[HSE] H interstitial in amorphous InGaZnO4, 168-atom sample no. 7 (remark: a learned potential made the glass; the activation energy is too high, to judge by measurements): long-range migration barrier from the deepest site (charge +1) = 1.22 eV